{"compound": "C₇Si₅", "space_group": "P3m1, No. 156", "method": "GGA-PBEsol", "density of states within about 0.4 eV of the Fermi level [states/eV per atom]": 0.160}
{"compound": "V₁₂AlSn₃", "space_group": "Pmmm, No. 47", "system": "(100)-plane biaxial strain: +1.5%", "method": "r²SCAN", "density of states within about 0.4 eV of the Fermi level [states/eV per atom]": 1.141, "energy relative to the unstrained cell [meV/atom]": 3.510, "mean in-plane stress, positive in tension [GPa]": 2.979}
{"compound": "Pd₂Au₂In₃Sn", "space_group": "Amm2, No. 38", "system": "ε_[001] = +1.2%, uniaxial", "method": "LDA", "density of states within about 0.4 eV of the Fermi level [states/eV per atom]": 0.334, "uniaxial stress, positive in tension [GPa]": 0.791}
{"compound": "AuVTe₂", "space_group": "P3̄m1, No. 164", "method": "GGA-PBE", "remark": "not the ground state", "density of states within about 0.4 eV of the Fermi level [states/eV per atom]": 0.764, "largest spin moment on one atom [μB]": 2.095}
{"compound": "Ta5TiC6", "space_group": "Cmmm", "system": "-1.5% uniaxial strain along [100]", "method": "GGA-PBEsol", "remark": "doubtful", "density of states within about 0.4 eV of the Fermi level [states/eV per atom]": 0.300}
{"compound": "NbW2ReS8", "space_group": "Pmm2", "method": "rev-vdW-DF2", "density of states within about 0.4 eV of the Fermi level [states/eV per atom]": 0.371}
{"compound": "LaAl₃C₃", "space_group": "P6₃/mmc, No. 194", "system": "pressurized to 6 GPa", "method": "BLYP", "density of states within about 0.4 eV of the Fermi level [states/eV per atom]": 0.173}
{"compound": "Cs₃Ti₂CrF₁₂", "space_group": "Amm2, No. 38", "method": "GGA-PBEsol", "density of states within about 0.4 eV of the Fermi level [states/eV per atom]": 0.308, "spin polarisation near the Fermi level [%]": 96.25, "largest spin moment on one atom [μB]": 2.552}
{"compound": "Bi", "space_group": "C2/m", "method": "r²SCAN", "density of states within about 0.4 eV of the Fermi level [states/eV per atom]": 0.515, "energy relative to the Pm-3m structure [meV/atom]": 14.85}
{"compound": "TaNb₅As₃P₃", "space_group": "Cm, No. 8", "system": "[010], [001] shear strain component = +1.2%", "method": "GGA-PBEsol", "density of states within about 0.4 eV of the Fermi level [states/eV per atom]": 0.266, "energy relative to the unstrained cell [meV/atom]": 1.411, "shear stress [GPa]": 2.313}
{"compound": "NbW₂MoSe₈", "space_group": "Pmm2, No. 25", "system": "ε_[001] = -2.4%, uniaxial", "method": "GFN1-xTB (tight binding)", "remark": "doubtful: the average over energy may be far from the value at the Fermi level itself, and can even change the other way", "density of states within about 0.4 eV of the Fermi level [states/eV per atom]": 0.313}
{"compound": "CaCuO₂", "space_group": "Cmme, No. 67", "system": "in the CaAgO₂ lattice", "method": "PBE+D4", "density of states within about 0.4 eV of the Fermi level [states/eV per atom]": 0.280}
{"compound": "Ti₅V₃Si₈", "space_group": "Cmmm, No. 65", "system": "ε = +3% along [001], all other strain components zero", "method": "LDA", "density of states within about 0.4 eV of the Fermi level [states/eV per atom]": 0.768}
{"compound": "GeBi₂Ga₂Te₇", "space_group": "P3̄m1, No. 164", "system": "in the GeBi₂Sb₂Te₇ lattice", "method": "LDA", "density of states within about 0.4 eV of the Fermi level [states/eV per atom]": 0.325}
{"compound": "WPt₃SSe₇", "space_group": "P3m1, No. 156", "method": "GGA-PBE", "density of states within about 0.4 eV of the Fermi level [states/eV per atom]": 0.324}
{"compound": "La₄Sb₃", "space_group": "I4̄3d, No. 220", "system": "ε = -2.4% along [111], all other strain components zero", "method": "PW91", "density of states within about 0.4 eV of the Fermi level [states/eV per atom]": 0.870}
{"compound": "Li4Au3Cu3Ge2", "space_group": "Cm", "method": "GGA-PBE", "density of states within about 0.4 eV of the Fermi level [states/eV per atom]": 0.314}
{"compound": "ZnCuRh₄O₈", "space_group": "F4̄3m, No. 216", "system": "(111)-plane biaxial strain: -3.6%", "method": "GGA-PBEsol", "density of states within about 0.4 eV of the Fermi level [states/eV per atom]": 0.392}
{"compound": "Ta₄RuAl₁₁", "space_group": "C222, No. 21", "method": "LDA", "density of states within about 0.4 eV of the Fermi level [states/eV per atom]": 0.411}
{"compound": "Pd2Ni5", "space_group": "R-3m", "system": "no spin", "method": "LDA", "remark": "doubtful: the average over energy may be far from the value at the Fermi level itself, and can even change the other way", "density of states within about 0.4 eV of the Fermi level [states/eV per atom]": 2.029}
{"compound": "TaRuS₄", "space_group": "P2₁/c, No. 14", "method": "LDA", "density of states within about 0.4 eV of the Fermi level [states/eV per atom]": 0.521}
{"compound": "HfZrSi4N6", "space_group": "P3m1", "method": "rSCAN", "density of states within about 0.4 eV of the Fermi level [states/eV per atom]": 0.085}
{"compound": "In₂Hf₂O₅Se₂", "space_group": "I4/mmm, No. 139", "system": "pressurized to 4 GPa", "method": "r2SCAN+rVV10", "density of states within about 0.4 eV of the Fermi level [states/eV per atom]": 0.228}
{"compound": "thiospinel CuIr2S4", "space_group": "Fd-3m", "method": "SCAN", "remark": "doubtful", "density of states within about 0.4 eV of the Fermi level [states/eV per atom]": 0.501}